Calculated properties

a regular In atom (as a self-trapping site) near the interface of amorphous HfO2 on amorphous In3GaZn2O8 (3.1 Å into the amorphous In3GaZn2O8 from interface 1, at a site bonded to 5 O) was studied in DFT-HSE06 (remark: one site in one model; shallow levels aren't counted), where its equilibrium charge state over the entire bandgap of amorphous In3GaZn2O8 equals 0.00 e.